Simulation summary

rev-vdW-DF2 run on elementary step CH3C(C)CH* + * → CH3CC* + CH* on Ru(10-11) (remark: not checked against measurements) finished: reaction energy (each species adsorbed separately) = -0.68 eV
r2SCAN+rVV10 run on SiO2 (amorphous, Si-CH3 surface density 4.1/nm²), reaction Mo(CO)6 → Mo(CO)5* + CO, lateral cell area: 1.45 nm² (remark: not checked against measurements; may include the release of crowding strain; one patch of a glass that a learned potential made; the slab may have a lower form) finished: reaction energy (from the separated reactants to the adsorbed products) = 0.52 eV, reaction energy (from the separated reactants to the separated products) = 0.71 eV, desorption energy of the gaseous product = 0.19 eV